DFT results

| Crystal | Symmetry | Case | Functional | Remark | Result |
|---|---|---|---|---|---|
| ZrTe2 | P-3m1 | Br-for-Te substitution (BrTe), 12.5% Br doping, -0.75% biaxial strain in the (0001) plane | PBE+D3(BJ) | doubtful: the k-mesh, or the interpolation on it, may be too coarse | near-Fermi-level density of states (DOS, window half-width ≈ 0.4 eV) 0.397 states/eV per atom |
| Ga3Al2P4As | Imm2 | (100) surface, 7.9 Å film | HSE06@PBE | - | theoretical bandgap energy 2.02 eV |